Computed values

| Compound | Case | Functional | Remark | Gibbs energy of reaction at 25 °C [kJ/mol] |
|---|---|---|---|---|
| H$_{2}$O$_{2}$ + SiH$_{2}$(OH)(SiH$_{3}$) reaction yielding H$_{2}$O + SiH$_{2}$(OH)(OSiH$_{3}$) in water | solutes in molecular (undissociated) form, 1 M in pure water, implicit solvation only | ωB97M-V/C-PCM//B3LYP-D4 | checked against only a few measurements | -539.2 |